First-principles data

We ran DFT-r2SCAN on Pb2InNa (No. 123) and found that its shear modulus is 13 GPa and its Young's modulus is 35 GPa.

When Mo2Si2O7 (No. 14) is calculated with r2SCAN+U, the largest atomic moment is 1.76 μB, the magnetisation is 0.00 T and the lead of parallel spins over the best other order is -4 meV per magnetic atom.

We ran Boltzmann equation in r2SCAN, with Ac's mass set to 138.9 on LaAc2BiThO4Te (P4/nmm) (temperature: 300, mass of: Ac, mass: 138.9) and found that its mean lattice thermal conductivity at 300 K by the Boltzmann equation in r2SCAN, with one element's mass changed is 5.69 W/(m K), its lattice thermal conductivity in its best direction at 300 K by the Boltzmann equation in r2SCAN, with one element's mass changed is 7.60 W/(m K), its lattice thermal conductivity in its worst direction at 300 K by the Boltzmann equation in r2SCAN, with one element's mass changed is 1.88 W/(m K), its ratio of the best direction's lattice thermal conductivity to the worst's at 300 K by the Boltzmann equation in r2SCAN, with one element's mass changed is 4.03, its mean lattice thermal conductivity with one isotope of each element at 300 K by the Boltzmann equation in r2SCAN, with one element's mass changed is 5.75 W/(m K) and its mean width of the phonons, as a share of their frequency, at 300 K by the Boltzmann equation in r2SCAN, with one element's mass changed is 1.74 %.

We ran Boltzmann equation in r2SCAN on W3Ni2Cs2O12 (No. 198) (temperature: 300) and found that its mean width of the phonons, as a share of their frequency, at 300 K by the Boltzmann equation in r2SCAN is 4.87 % and its share of the lattice thermal conductivity that is tunnelling between modes at 300 K by the Boltzmann equation in r2SCAN is 54.21 %.

We ran r2SCAN+U on Bi4TaV3O16 (P2) and found that its magnetic moment is 0.00 μB/atom.

When ZnMgSb2 (No. 29) (temperature: 600, bands: hse06, carriers: holes, doping: 19) is calculated with strained cells' levels (r2SCAN, without spin-orbit coupling), the holes' deformation potential is 1.5 eV.

When the (10-11) surface of ErMg2Hg3 (P-3m1) is calculated with DFT (LDA), the surface energy is 1.00 J/m2.

When Ti2O3 (titanium(III) oxide) (No. 60) is calculated with r2SCAN+U, the birefringence at 589 nm is 0.153.